Computed values

hexagonal RhTe(10-10) grown on trigonal Se(10-10)
functional: r2SCAN+rVV10
remark: this method failed a lab check: work of separation
separation work: 0.28 J/m2

Pd(111) in contact with PtCoO<sub>2</sub>(01−12) (delafossite type)
functional: r2SCAN+rVV10
ideal work of separation (W<sub>sep</sub>): 2.33 J/m2
effective work of adhesion min(W<sub>sep</sub>, 2γ_metal): 2.33 J/m2
equilibrium contact angle: 77 deg
metal–substrate distance: 1.91 Å

cubic CoGa(110) grown on orthorhombic ZrSi<sub>2</sub>(010)
functional: r2SCAN+rVV10
separation work: 3.48 J/m2
shortest distance across the interface: 2.20 Å
Φ(film) − Φ(substrate): -0.39 eV

rhombohedral Sb(0001) grown on tetragonal TeO<sub>2</sub>(101)
functional: r2SCAN+rVV10
remark: this method failed a lab check: work of separation
separation work: 0.24 J/m2